Calculated properties

Task: estimate the r2SCAN+U result for Mn2NiO6 (#162).
Answer: ε_1 at 633 nm 4.7 and imaginary relative permittivity (2nk) at 633 nm 1.8

Q: What does r2SCAN+U shifted to the HSE06 gap give for FeMg14NiO16 (#123)?
A: The RI (long-wavelength limit) is 1.75, the optical permittivity ε_opt is 3.06, the n(589 nm) is 1.77, the long-wavelength birefringence is 0.017, the birefringence value (Δn) at λ = 589 nm is 0.021 and the V-number is 50.

Task: estimate the r2SCAN+rVV10 shifted to the HSE06 gap result for Li4BeBr6 (Cc).
Answer: RI (long-wavelength limit) 1.74, optical permittivity ε_opt 3.02, n(589 nm) 1.77, long-wavelength birefringence 0.003, birefringence value (Δn) at λ = 589 nm 0.004 and V-number 40

Q: What does r2SCAN meta-GGA give for K2Pb(SeO4)2 (R-3m)?
A: The mean Bader basin volume V_Bader of K is 18.1 Å^3, the mean Bader basin volume V_Bader of Pb is 21.4 Å^3, the mean Bader basin volume V_Bader of Se is 8.1 Å^3 and the mean Bader basin volume V_Bader of O is 15.6 Å^3.

Q: What does r2SCAN with spin–orbit coupling give for Ga3K (#119)?
A: The spin-orbit-induced spin splitting in the valence band is 1 meV and the spin-splitting energy ΔE (CB) is 28 meV.

Task: estimate the r2SCAN meta-GGA result for GdRhSi3 (#107) (remark: metallic, and in good metals electrons carry most of the heat).
Answer: electronic thermal conductivity at room temperature from the Wiedemann–Franz law (PBEsol) 22 W/m-K, ratio of bulk to shear moduli (K/G) 2.09, longitudinal elastic wave velocity (v_l) 5.60 km s⁻¹, S-wave velocity V_S 3.03 km s⁻¹, v_m 3.38 km s⁻¹, Θ_D 391 K and κ_L,min 0.98 W/m-K

Task: estimate the r2SCAN+rVV10 result for C8H7N3O2 (#2).
Answer: hole effective mass at 13 degrees from the direction perpendicular to the ab plane 1.1 m_0, hole effective mass along a direction 15° from [110] 11 m_0 and hole effective mass m_h* at 21° from the (100) normal 15 m_0

Q: What does r2SCAN meta-GGA give for LaB2O4Cl (P-1)?
A: The ⟨q_Bader⟩(La) is 2.27 e, the ⟨q_Bader⟩(B) is 2.43 e, the ⟨q_Bader⟩(O) is -1.60 e and the ⟨q_Bader⟩(Cl) is -0.75 e.

Task: estimate the r2SCAN+rVV10 shifted to the HSE06 gap result for AsBiTe4Tl2 (#10).
Answer: theoretical excess of the optical onset over the energy gap 0.49 eV, direct optical absorption onset E_onset at 10 μm⁻¹ 1.23 eV, direct absorption coefficient at 589 nm 120 per μm and maximum theoretical PV efficiency for a 0.5-micrometer-thick absorber (direct absorption only) 4.6 %

Q: What does r2SCAN meta-GGA give for Rh5Y (#191)?
A: The DOS at the Fermi level is 1.16 per eV per atom.

Task: estimate the r2SCAN meta-GGA result for Au2Ba4Pt (#12).
Answer: resistivity–mean free path product along the worst axis 62.8 ×10⁻¹⁶ Ω m²

Q: What does r2SCAN+U+rVV10 give for C4H14N2O10Te2V2 (P-1)?
A: The N 2p PDOS per atom integrated over occupied states is 3.9, the VBM-referenced center of mass of the occupied N 2p partial DOS is -7.06 eV, the H 1s PDOS per atom integrated over occupied states is 0.6, the VBM-referenced center of mass of the occupied H 1s partial DOS is -5.44 eV, the V 3d PDOS per atom integrated over occupied states is 2.9 and the VBM-referenced center of mass of the occupied V 3d partial DOS is -3.13 eV.